{"compound": "C12H6N2O2S2", "space_group": "P21/c", "method": "r2SCAN+rVV10 shifted to the HSE06 gap", "theoretical onset above band gap [eV]": 0.00, "onset of direct absorption at 10 per μm [eV]": 1.61, "direct absorption at 589 nm [per μm]": 16, "efficiency of an ideal solar cell 0.5 μm thick by direct absorption [%]": 29.5}
{"compound": "Na2Sm2PaS6", "space_group": "C2/m", "method": "r2SCAN+rVV10 shifted to the HSE06 gap", "remark": "4f levels left out", "theoretical onset above band gap [eV]": 0.06, "onset of direct absorption at 10 per μm [eV]": 2.11, "direct absorption at 589 nm [per μm]": 10, "efficiency of an ideal solar cell 0.5 μm thick by direct absorption [%]": 23.7}
{"compound": "PaOTeBr", "space_group": "R3m", "method": "r2SCAN shifted to the HSE06 gap with spin–orbit coupling", "theoretical onset above band gap [eV]": 0.03, "onset of direct absorption at 10 per μm [eV]": 1.07, "direct absorption at 589 nm [per μm]": 26, "efficiency of an ideal solar cell 0.5 μm thick by direct absorption [%]": 23.2}
{"compound": "Ba3InGa2O8", "space_group": "C2/m", "method": "r2SCAN shifted to the HSE06 gap", "theoretical onset above band gap [eV]": 0.26, "onset of direct absorption at 10 per μm [eV]": 2.90, "direct absorption at 589 nm [per μm]": 0.00, "efficiency of an ideal solar cell 0.5 μm thick by direct absorption [%]": 7.9}
{"compound": "CdZnO2", "space_group": "P3m1", "method": "r2SCAN shifted to the HSE06 gap", "theoretical onset above band gap [eV]": 0.00, "onset of direct absorption at 10 per μm [eV]": 2.05, "direct absorption at 589 nm [per μm]": 10, "efficiency of an ideal solar cell 0.5 μm thick by direct absorption [%]": 31.7}
{"compound": "Na2In2GeSe6", "space_group": "Cc", "method": "r2SCAN+rVV10 shifted to the HSE06 gap", "theoretical onset above band gap [eV]": 0.32, "onset of direct absorption at 10 per μm [eV]": 3.35, "direct absorption at 589 nm [per μm]": 0.00, "efficiency of an ideal solar cell 0.5 μm thick by direct absorption [%]": 9.3}
{"compound": "In2PoS2", "space_group": "I41md", "method": "r2SCAN+rVV10 shifted to the HSE06 gap", "theoretical onset above band gap [eV]": 0.04, "onset of direct absorption at 10 per μm [eV]": 2.89, "direct absorption at 589 nm [per μm]": 0.76, "efficiency of an ideal solar cell 0.5 μm thick by direct absorption [%]": 19.1}
{"compound": "wurtzite-stannite Ag2ZnSiS4", "method": "r2SCAN shifted to the HSE06 gap", "theoretical onset above band gap [eV]": 0.44, "onset of direct absorption at 10 per μm [eV]": 4.19, "direct absorption at 589 nm [per μm]": 0.00, "efficiency of an ideal solar cell 0.5 μm thick by direct absorption [%]": 6.2}